formula & symmetry & system & functional & result \\
\hline
Co7Pt6 & R-3m & - & DFT (r2SCAN) & Drude plasma frequency 4.55 eV; root-mean-square Fermi velocity 3.76 ×10⁵ m/s; product of electrical resistivity ρ and carrier mean free path λ 12.1 ×10⁻¹⁶ Ω m²; lowest Drude plasma frequency 3.87 eV; Drude plasma energy (maximum over directions) 4.85 eV; ρλ product along the best axis 10.9 ×10⁻¹⁶ Ω m² \\
strontium tin germanide (Sr2SnGe2) & Cmmm & 119Sn Mössbauer resonance & DFT (r2SCAN) & isomer shift (IS) at the Sn site relative to CaSnO3 or SnO2 2.43 mm/s; quadrupolar splitting for Sn 2.11 mm/s; Vzz at the Sn nucleus -23.3 ×10²¹ V/m²; Sn quadrupolar asymmetry parameter ηQ 0.77 \\
intermetallic Y4IrPd3 & Pmm2 & - & DFT (r2SCAN) & E_f -0.91 eV/atom \\
Ti4W2Ge5 & Ibam & - & DFT (r2SCAN) & average Bader volume of Ti 11.0 Å^3; average Bader volume of W 16.6 Å^3; average Bader volume of Ge 19.1 Å^3 \\